First-principles data

compound, space group, system, method, maximum host-atom displacement [Å]
Al3 B2 Ga1 N6, "Cm, no. 8", "neutral aluminum self-interstitial, 36-atom supercell", GGA-PBE, 2.270